Computed values

PBEsol predicts that CuBaAs [P213, No. 198] has a calculated lowest direct band-gap energy E_dir of 0.984 eV.